First-principles data

* simple hexagonal Si (space group P6/mmm): LDA density of states within about 0.2 eV of the Fermi level 0.369 states/eV per atom, mean Fermi velocity 14.36 10⁵ m/s
* intermetallic Nb₂Ir₃Co₃ (space group P6̄m2, hexagonal): mTASK density of states within about 0.2 eV of the Fermi level 0.821 states/eV per atom, spin polarisation near the Fermi level -62.06 %, largest spin moment on one atom 1.764 μB
* vanadium iron cobalt germanide (VFeCoGe) (space group P4mm, tetragonal): PBEsol density of states within about 0.2 eV of the Fermi level 1.071 states/eV per atom, mean Fermi velocity 1.942 10⁵ m/s, spin polarisation near the Fermi level 23.83 %, shear modulus (Hill average) 54.46 GPa, Young's modulus (Hill average) 151.0 GPa, elastic constant C11 255.2 GPa
* cobalt rhenium selenide (CoReSe₄) (space group Cmmm, orthorhombic): LDA density of states within about 0.2 eV of the Fermi level 0.918 states/eV per atom
* MoRh (space group P4/mmm), -2.4% biaxial strain in the (001) plane: HSE06 density of states within about 0.2 eV of the Fermi level 0.416 states/eV per atom, mean Fermi velocity 8.897 10⁵ m/s
* intermetallic Sc₂OsPd (space group P4/mmm, tetragonal), keeping the Sc₂OsNi lattice: LDA density of states within about 0.2 eV of the Fermi level 0.277 states/eV per atom
* Ni4AgSn2Sb (space group I4/mmm): r²SCAN+rVV10 density of states within about 0.2 eV of the Fermi level 0.630 states/eV per atom
* hafnium tantalum carbide (HfTa₂C) (space group Cmmm, orthorhombic), uniaxially strained by +3% along [100]: PBEsol density of states within about 0.2 eV of the Fermi level 0.515 states/eV per atom, mean Fermi velocity 4.119 10⁵ m/s, energy relative to the unstrained cell 13.43 meV/atom, uniaxial stress, positive in tension 9.063 GPa